Simulation summary

Sb8Te3 in C2/m was studied in LDA, where its density of states within about 0.4 eV of the Fermi level equals 0.180 states/eV per atom.
Ga2AgPd8 in C2/m was studied in r2SCAN, where its density of states within about 0.4 eV of the Fermi level equals 0.507 states/eV per atom.